Simulation summary

CdPd2 [Fd-3m] by DFT-r2SCAN → average volume per atom 17.2 Å³ per atom
B2 TaMo by PET-OMat-S (machine-learned potential) → average volume per atom 16.8 Å³ per atom